[r2SCAN+rVV10] monoclinic C4H14F4N2Si in P2_1/c, monoclinic: splitting of the top two valence bands = 0.06 eV